Calculations on gaseous SnH2I (name: dihydridoiodotin) with binary-encounter-Bethe (BEB) theory on Hartree-Fock orbitals with an ωB97M-V threshold (remark: this method missed its lab check) yield a peak electron-impact total ionization cross section (TICS) of 10.5 Å². With r²SCAN, we obtain for a Ga atom (neighbours O at 1.87, 1.88 and 1.90 Å; H at 1.59 Å; nearest metal In at 2.97 Å; 1.54 Å from the defect) at an O vacancy holding one H (charge -1; as H on metal; the missing O was bonded to 3 Ga; nearest metals Ga at 1.5 Å, Ga at 2.1 Å, Ga at 2.4 Å, Ga at 3.7 Å and Ga at 3.8 Å) in a-InGaZnO (In:Ga:Zn = 1:4:1) (remark: not checked against measurements; a learned potential made the glass; metals trap two of the electrons, and in HSE06 such forms are almost never as stable as charge +1; without the cell's charged background, about 0.2 eV higher per unit of positive charge; with the core hole its sign may differ) an initial-state Ga 1s core-level shift (CLS) from the mean Ga binding energy in the defect-free film of 0.07 eV and a change in the atom's initial-state Ga 1s binding energy on introducing the defect of 0.19 eV. Calculations on one Cl atom on free-standing bicrystalline graphene with a 21.8° misorientation (pentagon-heptagon tilt boundary) with HSE06-D3(BJ) on r2SCAN+rVV10 geometries (remark: barely checked against measurements; a lower site may be missing) yield a BE at the most stable site (vs. gas-phase atom, positive if bound) of 0.81 eV, an adsorption energy vs ½ Cl2 at the lowest-energy site of 0.51 eV and a ΔE vs a pristine-sheet adatom (deepest site) of -0.13 eV. Calculations on the band of the O-H stretch of weakly hydrogen-bonded OH bonded to Hf and Si (one mode per cell) at the reacting site after the step O-HfI3* + NH3 → O-HfI2(NH2)* + HI (earlier: HfI4 binds at O-H and loses I as HI) on SiO2(101) (α-cristobalite, 4.9 single silanols/nm²) (1.6 nm² per periodic cell) with r2SCAN+rVV10 (remark: such values missed their lab check in r2SCAN+rVV10; the product may have lower forms; rough for a hydrogen-bonded group) yield an anharmonic frequency (Morse estimate) of 3451 1/cm. With r2SCAN on r2SCAN+rVV10 geometries, we obtain for a Cl atom (bonded to Hf, and to Al of the surface; one of 3 alike) of intact adsorbed HfCl4 on bare α-Al2O3 (1-102) substrate (adsorbate coverage of 0.82 per nm²) a ground-state QTAIM charge of Cl of -0.70 e, a final-state Bader charge of Cl, including the core-hole charge of 0.02 e, an increase in the adsorbate's Bader electron population with the core hole (an overestimate of the charge transfer) of 0.18 and a difference between the highest and lowest initial-state Cl 2p3/2 shifts of like atoms of 0.25 eV. Calculations on CH2C(C)O(ads) → CHC(C)O(ads) + H(ads) on RuAl(110) with mixed Al/Ru termination with r2SCAN+rVV10//rev-vdW-DF2 (remark: not checked against measurements; the slab's lower magnetic state isn't used) yield a ΔE_rxn (species adsorbed separately) of 0.27 eV. Calculations on a Zn atom (bonded to 3 O; to 4 O without the defect; 3.51 Å from the defect) at an O vacancy holding one H (charge -1; as H on metal; the missing O was bonded to 1 In and 3 Zn; nearest metals Zn at 1.9 Å, Zn at 2.0 Å, Zn at 2.1 Å, In at 2.6 Å and Zn at 3.1 Å) in amorphous InZnO_x (In/Zn = 1/5) with LAK on r2SCAN geometries (remark: such values missed their lab check; a learned potential made the glass; metals trap two of the electrons, and in HSE06 such forms are almost never as stable as charge +1) yield a ⁶⁷Zn NQCC (C_Q) of 13.8 MHz. Calculations on interstitial He in VSi2 [P6222] (most stable site, He next to 1 V and 2 Si, He taken from He gas) with r²SCAN (remark: not checked against measurements) yield an E_sol (no ZPE) of 5.23 eV and a dissolution energy including zero-point vibrational energy of 5.35 eV. Calculations on the fluorine–phosphorus complex (F_{C}–P_{C}) in 4H-silicon carbide (4H polytype, charge +1, spin 1/2, on the quasi-cubic site of C and the quasi-cubic site of C, about C1 symmetry, nucleus: C with 4 Si at 1.88 to 1.89 Å, 4.95 Å from the atom with the most spin) with DD-PBE0 on HSE06 geometries yield a ¹³C isotropic hyperfine parameter a_iso of 27.5 MHz, an axial component b of the carbon-13 hyperfine tensor (A∥ = a + 2b) of 4.00 MHz and a spin density integrated over the atom's Voronoi cell of 0.036 electrons. Calculations on an ordered monolayer of the carboxylic acid C7H6O2 (R-COOH → RCOO* + ½ H2, R = phenyl) on (111) face of bare gold (surface density 4.58 molecules per nm², 2 in each cell) with optB88-vdW on rev-vdW-DF2 geometries (remark: not checked against measurements; noisy by about 0.05 eV; without the herringbone reconstruction) yield a substrate work function before coating of 5.50 eV. With transition-state theory on r2SCAN+rVV10, we obtain for the etch step CH2F2(g) → CH2F (on 1 O and 1 Sr) + F (on 2 Sr), with the surface's Ti-O and Sr-O parted (CH2F2 breaking its C-F bond) on (001)-oriented tetragonal SrTiO3 with a clean SrO-terminated surface (1.21 nm² slab cell) (remark: not checked against measurements) a log10 of the pseudo-first-order rate constant in s⁻¹ per free site, from the gas at 1 Torr and 25 °C of -20.7, a log10 of the pseudo-first-order rate constant in s⁻¹ per free site, from the gas at 1 Torr and 250 °C of -11.0, a log10 of the pseudo-first-order rate constant in s⁻¹ per free site, from the gas at 1 Torr and 600 °C of -5.6, a log10 k (k in s⁻¹) at 25 °C, starting from the adsorbed state of -18.5, a log10 k (k in s⁻¹) at 250 °C, starting from the adsorbed state of -5.3 and a log10 k (k in s⁻¹) at 600 °C, starting from the adsorbed state of 1.8. Calculations on the reaction Si-N + H2 → Si-H + H-N of one molecule with one Si-N bond in a-Hf2Si2O5N2 (at one 1.74 Å bond picked as typical, with the attacked Si bonded to 1 O and 3 N, and the leaving N to 2 Si and 1 Hf at angles of 91° and 138° to the bond) with r2SCAN+rVV10 (remark: a learned potential made the glass; other bonds change too; the attacked bond doesn't fully break) yield a ZPE(TS) − ZPE(free gas) − ZPE(empty glass) of 0.13 eV. Calculations on antimony-doped R3m InGaZnO4 with a dopant concentration of 1.4×10²¹ cm⁻³ (11.1% of the zinc sites) (layered Ga/Zn ordering, periodically repeated neutral impurities of Cs symmetry, r2SCAN lattice of the pure host crystal, spin-orbit coupling not included) with LAK on r2SCAN geometries (remark: not checked against measurements; another form is close in energy, and other methods may prefer it) yield an EF relative to the CB edge of 0.849 eV. With DD-PBE0 on HSE06 geometries, we obtain for the silicon–silicon complex (Si_{B}–Si_{B}) in h-boron nitride [P6_3/mmc, #194] (at the measured lattice, charge +1, spin 1/2, about C1 symmetry, nucleus: B with 3 N at 1.43 to 1.46 Å, 2.63 Å from the atom with the most spin) an isotropic ¹¹B hyperfine coupling constant of -1.59 MHz, a dipolar hyperfine coupling T of ¹¹B (A∥ = a_iso + 2T) of 0.58 MHz, a boron-11 quadrupole coupling constant (QCC) of 3.70 MHz and a spin density integrated over the atom's Voronoi cell of 0.005 electrons. Calculations on P substituting for S at an intrinsic stacking fault (ISF) on (111) in zinc sulphide [F-43m, #216] (in the q = -1 charge state) with r²SCAN yield a phosphorus Bader net charge at the nearest site to the fault plane of -0.93 e, a distance between phosphorus and its closest atom, for P on the site nearest the fault plane of 2.266 angstrom, a QTAIM charge of P at a site remote from the fault of -0.92 e and a nearest-neighbor distance of P far from the fault of 2.262 angstrom. Calculations on Ti–N bond cleavage in Ti(OH)3-NHTi(OH)3 (a cluster model of the oxidized titanium nitride surface) by Cl⁻ in aqueous solution (extra explicit waters: 3, etchant: 1 M, path: new group binds to the metal first) with ωB97M-V/C-PCM//B3LYP-D4 (remark: this method missed its lab check; the change with temperature is unreliable; the metal has fewer neighbors than in many solids, so may react far more easily than its film; the metal may hold too few waters; ωB97M-V's barriers on metals are below measured ones; forms with a further bridge, which can be much lower, were left out) yield a log₁₀(k_TST/s⁻¹) per bond (80 °C, [etchant] = 1 M) of 8.5. With optB88-vdW on rev-vdW-DF2 geometries, we obtain for an ordered monolayer of the thiol C12H10S (R-SH → RS* + H*, R = biphenyl-4-yl, H* on a surface anion) on adsorbate-free AlN(10-10) (surface density 2.59 molecules per nm², 2 in each cell) (remark: this kind of calculation missed its lab check; such changes were mostly too negative) a surface-dipole contribution to the work function change on coating (vacuum-level step, no band bending) of -0.50 eV. With rev-vdW-DF2, we obtain for an ordered monolayer of the carboxylic acid C3H6O2 (R-COOH → RCOO* + ½ H2, R = ethyl) on (111) face of bare aluminum (surface density 4.84 molecules per nm², 1 in each cell) (remark: this kind of calculation missed its lab check) an adlayer thickness from the outermost atom of the uncoated surface to that of the adsorbates, disregarding hydrogen of 4.1 angstrom. With HSE06 on r2SCAN geometries, we obtain for an H atom (neighbours Zn at 1.74 Å (which has 4 O), In at 2.15 Å (4 O), In at 2.21 Å (4 O); nearest O at 2.53 and 2.56 Å) at an O vacancy holding one H (charge +1; as H on metal; the missing O was bonded to 4 In and 1 Zn; nearest metals Zn at 2.1 Å, In at 2.3 Å, In at 2.3 Å, In at 2.5 Å and In at 2.7 Å) in amorphous In-Zn oxide (In:Zn = 2:1) (remark: such values missed their lab check, which had only other elements; a learned potential made the glass) a C_Q(²H) of 0.023 MHz and an electric field gradient asymmetry parameter of 0.61. With r²SCAN, we obtain for an O atom (bonded to 1 Ga and 3 Zn; 3.04 Å from the defect) at interstitial H (charge +1; as a hydroxyl; nearest metals Ga at 2.5 Å, Zn at 2.6 Å, Ga at 2.7 Å, In at 2.7 Å and In at 2.8 Å) in a-InGaZnO (In:Ga:Zn = 1:1:2) (remark: such values missed their lab check; a learned potential made the glass; includes a lasting rearrangement of the glass; the sign means little, as η is near 1) a ¹⁷O quadrupole coupling C_Q (eQV_zz/h) of 3.33 MHz and an electric field gradient asymmetry parameter of 0.98. With r²SCAN, we obtain for a freestanding 1.1 nm (001) film of zirconium disilicide [Cmcm, #63] (conduction along [1-10] at 300 K, 6 atomic planes thick) (remark: not checked against measurements) a Sharvin conductance per unit width with EF shifted by -0.2 eV of 5.25 G₀/nm, a Sharvin conductance per unit width with EF shifted by -0.1 eV of 4.33 G₀/nm, a Sharvin conductance per unit width with EF shifted by +0.1 eV of 3.99 G₀/nm and a Sharvin conductance per unit width with EF shifted by +0.2 eV of 3.71 G₀/nm. Calculations on thermal ALD of CoSi2 on Si-terminated CoSi2(111) from CoH(PF3)4, then Si2Cl6, then H2 (doses: 10 Pa for 2 s then 100 Pa for 10 s then 100 Pa for 10 s, with 5 s purges) with a mean-field microkinetic model on rev-vdW-DF2 (worse than guessing on published processes) (remark: this model missed its lab check; growth from the precursor alone may be false; no growth of CoSi2; that may be false, as this functional puts deposition too far uphill) yield a net Co growth per cycle at 100 °C of 0.00 atoms/nm², a net Si growth per cycle at 100 °C of 0.00 atoms/nm², a net Co growth per cycle at 200 °C of 0.00 atoms/nm², a net Si growth per cycle at 200 °C of 0.00 atoms/nm², a net Co growth per cycle at 300 °C of 0.023 atoms/nm² and a net Si growth per cycle at 300 °C of 0.023 atoms/nm². With DD-PBE0 on HSE06 geometries, we obtain for zinc at the magnesium position in magnesia (charge +1, spin 1/2, about D2h symmetry, nucleus: Mg with 6 O at 2.06 to 2.23 Å, 2.23 Å from the atom with the most spin, mean of 2 alike) a ²⁵Mg NQCC of 5.40 MHz and a spin density integrated over the atom's Voronoi cell of 0.003 electrons. With HSE06, we obtain for the H interstitial at Si3N4/polar Al0.25Ga0.75N interfaces (5.7 Å deep in a-Si3N4 from interface 2 with the (000-1) N face of Al0.25Ga0.75N, coordination 1 N (q = +1), 1 Si (q = -1)) (remark: one site in one model; its rebonding leaves an atom further out short of a bond; the H stays a proton, with its electrons on the stack's own atoms; this method missed its lab check) an a_iso (29Si, atom with the most spin, q = 0) of -848.7 MHz.